Formula; Space group; Case; Functional; Surface energy σ [J/m2]
monoclinic Cu2HgGeSSe3(010); Cm; t_film = 4.0 Å; PET-MAD-S 1.6 (machine-learned potential); 0.42
monoclinic ordered InAs0.25Sb0.75(010); C2/m; t_film = 10.4 Å; DFT-PBEsol; 0.53
TaMo3; P4/nmm; (001) surface, 12.7 Å film; EAM (force field); 2.32
PtN2; Pa-3; (001) surface, 12.0 Å film; PET-MAD-S 1.6 (machine-learned potential); 2.25